Simulation summary

DFT (LDA) gives AlGaYN3 in #156 a mean electron mass of 0.20 electron masses.

GLLB-SC gives GaAl3AsSb3 in Cm (-2% biaxial strain in the (100) plane) a hole mass (harmonic mean over directions) of 0.198 m_e.